Simulation summary

Crystal	Space group	Method	Result
YbZn₂Sb₂	P-3m1	r2SCAN+rVV10	absorption of a small sphere in water (400 to 700 nm) 5.7 μm²/μm³; absorption of a small sphere in water (700 to 1350 nm) 3.4 μm²/μm³
Ba₂CaNi₃F₁₂	R-3m	r2SCAN+U shifted to the HSE06 gap	refractive index at 589 nm (across c) 1.55; refractive index at 589 nm (along c) 1.56